DFT results

amorphous Ti35Si22N43, without spin / r2SCAN meta-GGA (remark: not checked against measurements; a learned potential made the glass) / mass-to-volume ratio 4.00 g/cm3 / density of states at the Fermi level 0.35 states/(eV atom)
SiMe3(OH) adsorbed on α-cristobalite SiO2(101) with 2.4 OSiMe3 and 2.4 OH per nm², undissociated, 0.61 molecules/nm² / HSE06-D3//r2SCAN+rVV10 (remark: not checked against measurements; distant slab atoms move, so it may depend on the cell's size; one of several forms of this termination) / E_ad (negative values indicate attraction to the surface) -0.71 eV
InMe3 adsorbed on bare β-Si3N4(0001), coverage 0.67 per nm², reacted: split into In (on N) and 3 × CH3 (on Si), 3 In-C bonds opened / r2SCAN+rVV10 (remark: not checked against measurements; the surface is metastable, as it has a lower form; other products may be lower) / reactive adsorption energy E_ads vs. gas-phase adsorbate (more negative = stronger binding) -7.34 eV
the reaction Mo(C6H6)* + O* → Mo(cyclo[CCHCHCHCHCH])* + OH* on Mo(111) / harmonic transition-state theory on RPBE//rev-vdW-DF2 / base-10 logarithm of the per-site forward rate constant in s⁻¹ at 200 °C and unit coverages -2.4 / base-10 logarithm of the per-site forward rate constant in s⁻¹ at 300 °C and unit coverages 0.2 / base-10 logarithm of the per-site forward rate constant in s⁻¹ at 400 °C and unit coverages 2.0 / lg(k_rev/s⁻¹) at 300 °C, site-normalised, unit coverages 5.7
SiH4 adsorbed on bare rutile GeO2(110), coverage 0.93 per nm², reacted: split into SiH3 (on O) and H (on Ge), 1 Si-H bond opened / HSE06-D3//r2SCAN+rVV10 (remark: not checked against measurements; depends on the slab's thickness; other products may be lower) / reactive adsorption energy E_ads vs. gas-phase adsorbate (more negative = stronger binding) -1.97 eV
the third transition state in the aqueous cleavage of the Si-N bond of Si(NH2)2F-NHSiH3 (a cluster model of silicon nitride) by HF2⁻ with NH4⁺, 3 further explicit waters, etchant at 1 mol/L, its parts already together, associative path; at this point: Si-F forms / ωB97M-V/SMD//B3LYP-D4 / Si–N(leaving group) Wiberg bond index 0.77 / intrinsic atomic orbital (IAO) charge on the Si center 1.90 e / IAO charge on the leaving N -1.20 e / Wiberg bond index of the forming Si–F bond 0.09
alpha-aluminium oxide, pair made of a H interstitial defect and F at the O position, charge -2, C1 symmetry, atom: the defect's H, with 2 Al as neighbours / r2SCAN meta-GGA / bond angle θ(Al-H-Al) 166 degrees
amorphous In-Ga oxide (In:Ga = 1:5), Ga atom (bonded to 4 O at 1.82 to 1.88 Å) (the highest in coupling of 3 such), defect-free, quenched sample 1 / HSE06 on r2SCAN geometries (remark: such values missed their lab check; a learned potential made the glass) / ⁷¹Ga quadrupolar coupling constant C_Q -9.6 MHz
nitrogen substituting for oxygen in amorphous In₂O₃, site: O, original bonds: O–In 2.07 Å, O–In 2.08 Å, O–In 2.14 Å / HSE06 hybrid DFT (remark: a learned potential made the glass; not checked against measurements, and a related check on crystals missed; one site in one model) / (+/-) charge transition level above the VBM 1.83 eV
CO₂* dissociation to CO* and O* on the Mo/N termination of β-Mo₂N(001) / harmonic transition-state theory on optB88-vdW//rev-vdW-DF2 (remark: the same calculation in rev-vdW-DF2 missed its lab check on barriers; the barrier may be too low, as DFT didn't follow the whole path) / log₁₀ of the forward rate constant k_f (s⁻¹) at 200 °C 7.5 / log₁₀ of the forward rate constant k_f (s⁻¹) at 300 °C 8.5 / log₁₀ of the forward rate constant k_f (s⁻¹) at 400 °C 9.2 / lg(k_rev/s⁻¹) at 300 °C, site-normalised, unit coverages 5.4 / log10 of the reactive uptake coefficient per gas-surface collision at T = 300 °C 0.0
substrate-free ZrO₂ film with a thickness of 8 cation layers, cut parallel to the (101) plane of the polar Pca21 crystal, c as polar axis, positive polar surface decorated with Cl⁻ and negative one with H⁺, areal density 1 per 37 Å² each / r2SCAN+rVV10 (remark: not checked against measurements) / mean bond length of Cl bound to 1 cation (at the polarization's positive face) 2.44 Å / mean Bader charge of Cl bound to 1 cation (at the polarization's positive face) -0.71 e / average M–O_3c bond length on the positive polar face 2.16 Å / average Bader charge of 3-fold coordinated O on the positive polar surface -1.30 e
ordered Hf₀.₅Zr₀.₅O₂ (Pc, no. 7), H interstitial defect, polar orthorhombic phase, Hf and Zr in alternate (001) planes, charge 0, spin 1/2, about C1 symmetry, nucleus: O with 2 Zr at 2.12 to 2.29 Å and 2 Hf at 2.13 to 2.20 Å, 2.29 Å from the atom with the most spin / HSE06 hybrid DFT (remark: this charge is never the stable one) / smallest-magnitude principal value of the ¹⁷O hyperfine tensor -1.38 MHz / ¹⁷O A-tensor eigenvalue of intermediate magnitude -1.97 MHz / largest-magnitude principal value of the ¹⁷O hyperfine tensor -10.9 MHz / core correction A_1c to the ¹⁷O Fermi-contact hyperfine coupling 1.41 MHz